DFT results

Crystal, Symmetry, Case, Method, Remark, Result
tetragonal Al2 Nb1 Pt3, P4/mmm, -, DFT-HSE06, -, density of states within about 0.2 eV of the Fermi energy 0.329 states/eV per atom
orthorhombic Ag1 Ba1 S2 Sc1 Se1, Cmcm, "cadmium substitutional on silver, 1 of 6 replaced", DFT-HSE06, doubtful: it includes the strain energy of another functional's geometry, substitutional energy 0.80 eV
orthorhombic Ni1 Rb2 Sb2, Cmcm, "(100) surface plane, t_film = 14.7 Å", HISS+SOC, doubtful: it includes the strain energy of another functional's geometry, surface formation energy 0.22 J m-2
tetragonal Cd1 Mg1 O4 Zn2, I4̄m2, "(100) surface plane, t_film = 4.4 Å", DFT-PBEsol, -, ionization energy 4.66 eV
TiTa2Ru4Al, -, "(110) film, about 9 Å thick, with Ag for the outermost Al", DFT-PBEsol, -, electron work function 4.78 eV
rhombohedral Cu4 Mg1 Sc2 Y1, R3̄m, "neutral scandium monovacancy, 32 atoms/cell", DFT-PBEsol, -, density of states within about 0.4 eV of the Fermi energy 0.703 states/eV per atom
tetragonal Cs2 Se4 Tl1 V1, I4̄2m, "(100) surface plane, t_film = 4.2 Å", r2SCAN+D3(BJ), -, electron affinity 3.35 eV
Ti₂AlC MAX phase, P6₃/mmc, "scandium substitutional on titanium, x_Sc = 6.25%", DFT (LDA), -, density of states within about 0.4 eV of the Fermi energy 0.447 states/eV per atom
delafossite ScAgO₂, R3̄m, "(112̄0) surface plane, t_film = 8.0 Å", optB88-vdW, -, surface formation energy 1.30 J m-2
tetragonal Al4 Ni5 Sc1, P4/mmm, -, DFT-r2SCAN, -, density of states within about 0.4 eV of the Fermi energy 0.473 states/eV per atom
trigonal Pd15 Sn1 Te16, P3̄m1, -, DFT-HSE06, -, density of states within about 0.4 eV of the Fermi energy 0.441 states/eV per atom
tetragonal Cr2 V1, I4/mmm, "(001) surface plane, t_film = 8.6 Å", DFT-PBEsol, -, electron work function 3.77 eV